Computed values

Q: What does r2SCAN+SOC give for ZnInGaTe4 (I-4)?
A: The intrinsic electrical conductivity divided by the relaxation time at 600 K is 2.9e-05 ×10¹⁸ per Ω m s and the intrinsic electrical conductivity divided by the relaxation time at 900 K is 0.0034 ×10¹⁸ per Ω m s.

Task: estimate the r2SCAN+SOC result for Al2ZnB28 (P1, #1) (remark: The undoped crystal's own electrons and holes change the coefficient by 10 μV/K or more up to 10¹⁹ per cm³ at 900 K, and the second set's often at heavier doping and lower temperature too. Those values hang on the gap, and on giving electrons and holes the same relaxation time. r2SCAN usually makes a gap too narrow. HSE06 gives these bands a gap of 1.27 eV).
Answer: intrinsic conductivity per unit relaxation time (σ/τ) along the best-conducting principal axis at T = 600 K 0.0043 ×10¹⁸ per Ω m s, intrinsic conductivity per unit relaxation time (σ/τ) along the best-conducting principal axis at T = 900 K 0.099 ×10¹⁸ per Ω m s, undoped electrical conductivity normalised by relaxation time τ (second principal axis, 600 K) 0.0031 ×10¹⁸ per Ω m s, undoped electrical conductivity normalised by relaxation time τ (second principal axis, 900 K) 0.072 ×10¹⁸ per Ω m s, σ3/τ (undoped, 600 K) 0.0015 ×10¹⁸ per Ω m s and σ3/τ (undoped, 900 K) 0.038 ×10¹⁸ per Ω m s

Q: What does r2SCAN+SOC give for RuP3 (P-1, #2) (remark: The undoped crystal's own electrons and holes change the coefficient by 10 μV/K or more up to 10¹⁸ per cm³ at 900 K, and the second set's often at heavier doping and lower temperature too. Those values hang on the gap, and on giving electrons and holes the same relaxation time. r2SCAN usually makes a gap too narrow. HSE06 gives these bands a gap of 1.91 eV)?
A: The intrinsic electrical conductivity divided by the relaxation time at 600 K is 0.00011 ×10¹⁸ per Ω m s and the intrinsic electrical conductivity divided by the relaxation time at 900 K is 0.0082 ×10¹⁸ per Ω m s.

Q: What does r2SCAN+SOC give for triclinic Bi2Rh (remark: The undoped crystal's own electrons and holes change the coefficient by 10 μV/K or more up to 10²¹ per cm³ at 300 K, up to 10²¹ at 600 K and up to 10²¹ at 900 K, and the second set's often at heavier doping and lower temperature too. Those values hang on the overlap, and on giving electrons and holes the same relaxation time. HSE06 gives these bands no gap)?
A: The intrinsic electrical conductivity divided by the relaxation time at 300 K is 42 ×10¹⁸ per Ω m s, the intrinsic electrical conductivity divided by the relaxation time at 600 K is 46 ×10¹⁸ per Ω m s and the intrinsic electrical conductivity divided by the relaxation time at 900 K is 51 ×10¹⁸ per Ω m s.

Task: estimate the HSE06+SOC result for Ba2Zn3As2O2 (I4/mmm).
Answer: intrinsic σ/τ along the a axis at 600 K 0.00055 ×10¹⁸ per Ω m s, intrinsic σ/τ along the a axis at 900 K 0.024 ×10¹⁸ per Ω m s, intrinsic c-axis conductivity normalised by the relaxation time τ at 600 K 6.9e-05 ×10¹⁸ per Ω m s and intrinsic c-axis conductivity normalised by the relaxation time τ at 900 K 0.0032 ×10¹⁸ per Ω m s

Task: estimate the r2SCAN+SOC result for Nb3Sb2Te5 (I-43m, #217) (remark: The undoped crystal's own electrons and holes change the coefficient by 10 μV/K or more up to 10¹⁹ per cm³ at 900 K, and the second set's often at heavier doping and lower temperature too. Those values hang on the gap, and on giving electrons and holes the same relaxation time. r2SCAN usually makes a gap too narrow. HSE06 gives these bands a gap of 1.17 eV).
Answer: intrinsic electrical conductivity divided by the relaxation time at 600 K 0.00086 ×10¹⁸ per Ω m s and intrinsic electrical conductivity divided by the relaxation time at 900 K 0.033 ×10¹⁸ per Ω m s

Task: estimate the HSE06+SOC result for Ag2CaSiTe4 (I-42m, #121).
Answer: intrinsic σ/τ along the a axis at 900 K 4.8e-05 ×10¹⁸ per Ω m s and intrinsic c-axis conductivity normalised by the relaxation time τ at 900 K 4.9e-05 ×10¹⁸ per Ω m s

Q: What does r2SCAN+SOC give for ordered AuBSe0.5S1.5 (C2, #5)?
A: The intrinsic conductivity per unit relaxation time (σ/τ) along the best-conducting principal axis at T = 900 K is 0.00031 ×10¹⁸ per Ω m s, the undoped electrical conductivity normalised by relaxation time τ (second principal axis, 900 K) is 0.00027 ×10¹⁸ per Ω m s and the σ3/τ (undoped, 900 K) is 0.00026 ×10¹⁸ per Ω m s.

Q: What does HSE06+SOC give for IrGa3 (P42/mnm)?
A: The intrinsic electrical conductivity divided by the relaxation time at 300 K is 2.3 ×10¹⁸ per Ω m s, the intrinsic electrical conductivity divided by the relaxation time at 600 K is 4.9 ×10¹⁸ per Ω m s and the intrinsic electrical conductivity divided by the relaxation time at 900 K is 8.4 ×10¹⁸ per Ω m s.

Task: estimate the r2SCAN+SOC result for Ag2GeSeS2 (Cmc21, #36) (remark: The undoped crystal's own electrons and holes change the coefficient by 10 μV/K or more up to 10¹⁹ per cm³ at 900 K, and the second set's often at heavier doping and lower temperature too. Those values hang on the gap, and on giving electrons and holes the same relaxation time. r2SCAN usually makes a gap too narrow. HSE06 gives these bands a gap of 1.45 eV).
Answer: intrinsic electrical conductivity divided by the relaxation time at 600 K 0.0027 ×10¹⁸ per Ω m s and intrinsic electrical conductivity divided by the relaxation time at 900 K 0.064 ×10¹⁸ per Ω m s

Task: estimate the r2SCAN+SOC result for NaCl-type NdSb (remark: The undoped crystal's own electrons and holes change the coefficient by 10 μV/K or more up to 10²¹ per cm³ at 300 K, up to 10²¹ at 600 K and up to 10²¹ at 900 K, and the second set's often at heavier doping and lower temperature too. Those values, of which some even have their sign reversed, hang on the overlap, and on giving electrons and holes the same relaxation time. r2SCAN can close a real gap. In the DFT code and without spin-orbit coupling, HSE06 gives these bands no gap).
Answer: intrinsic electrical conductivity divided by the relaxation time at 300 K 95 ×10¹⁸ per Ω m s, intrinsic electrical conductivity divided by the relaxation time at 600 K 97 ×10¹⁸ per Ω m s and intrinsic electrical conductivity divided by the relaxation time at 900 K 99 ×10¹⁸ per Ω m s

Task: estimate the r2SCAN+SOC result for AgCuIn2Se4 (I-42m) (remark: The undoped crystal's own electrons and holes change the coefficient by 10 μV/K or more up to 10¹⁹ per cm³ at 300 K, up to 10²⁰ at 600 K and up to 10²⁰ at 900 K, and the second set's often at heavier doping and lower temperature too. Those values, of which some even have their sign reversed, hang on the gap, and on giving electrons and holes the same relaxation time. r2SCAN usually makes a gap too narrow. HSE06 gives these bands a gap of 0.59 eV).
Answer: intrinsic σ/τ along the a axis at 300 K 0.51 ×10¹⁸ per Ω m s, intrinsic σ/τ along the a axis at 600 K 1.5 ×10¹⁸ per Ω m s, intrinsic σ/τ along the a axis at 900 K 2.9 ×10¹⁸ per Ω m s, intrinsic c-axis conductivity normalised by the relaxation time τ at 300 K 0.38 ×10¹⁸ per Ω m s, intrinsic c-axis conductivity normalised by the relaxation time τ at 600 K 1.3 ×10¹⁸ per Ω m s and intrinsic c-axis conductivity normalised by the relaxation time τ at 900 K 2.7 ×10¹⁸ per Ω m s